We ran r²SCAN ΔSCF on r²SCAN+rVV10 geometries on an S atom (in F3S; bonded to 3 F, and to O of the surface) of reacted SF4 (split into F3S (on Hf and O) and F (on Hf)) on bare monoclinic-phase HfO2 (-111) substrate (at a coverage of 0.76/nm²) (remark: not checked against measurements; other products may be lower) and found that its initial-state contribution to the S 2p3/2 core-level shift relative to S bonded to 4 F in gas-phase SF4 is -0.57 eV.